- MgLuAlO4 (space group Imma), +1% uniaxial strain along [010]: r2SCAN meta-GGA (remark: without LO-TO splitting) highest optical phonon frequency at Γ 674 1/cm
- Li2PdSb (space group F-43m): SevenNet-0 (machine-learned potential) E_f -0.7 eV atom⁻¹
- HfTiS4 (space group Pmn21, No. 31): DFT (PBEsol) E_f -1.3 eV atom⁻¹
- Zr3BN (space group R-3, No. 148): SevenNet-l3i5 (machine-learned potential) elastic constant C44 66.55 GPa, VRH Poisson's ratio 0.354, isotropic aggregate VP 6.236 km/s, shear sound speed (polycrystalline) 2.965 km/s, elastic-constant Debye temperature TD 393.4 K
- Ti2MoAu (space group P4/mmm, No. 123): HSE06 hybrid DFT calculated band gap Eg 0.0 eV
- K2CaCl4 (space group C2/m, No. 12), +2% biaxial strain in the (010) plane, other dimensions held: r2SCAN meta-GGA avg. NN distance rNN 2.882 Å, shortest K–neighbor distance in the first coordination shell 3.230 Å, largest K–ligand distance in the first coordination shell 3.671 Å
- Ag2TeI6 (space group R-3, No. 148): TM electron effective mass m* 1.38 m0
- InAl2NSb2 (space group Cm), on the lattice of InGa2NSb2: HSE06 hybrid DFT DOS near EF (about ±0.2 eV) 0.107 states/eV per atom
- LaAu2Si2 (space group I4/mmm): optPBE-vdW (remark: without LO-TO splitting) highest optical phonon frequency at Γ 406 1/cm
- YZn3Co2 (space group Cmmm, No. 65): DFT-LDA net spin moment 0.3 Bohr magnetons per atom
- Zn3CdSb4P4 (space group P1, No. 1): r2SCAN meta-GGA atomic volume 24 Å3/atom
- titanite-type CaAlTaO5: DFT (PBEsol) ε(0) 32